AgAu3O2 (R-3m, #166) / PBEsol / elastic modulus C13: 68.19 GPa / elastic modulus C33: 89.62 GPa / elastic modulus C44: 5.60 GPa / ν_H: 0.436 / longitudinal sound speed in the polycrystalline material: 2.772 km s⁻¹ / S-wave velocity of the polycrystalline material: 0.930 km s⁻¹
CoGa2 (P4/mmm) / PBE / elastic modulus C13: 86.21 GPa / elastic modulus C33: 234.2 GPa / elastic modulus C44: 44.97 GPa / ν_H: 0.292 / longitudinal sound speed in the polycrystalline material: 5.034 km s⁻¹ / S-wave velocity of the polycrystalline material: 2.727 km s⁻¹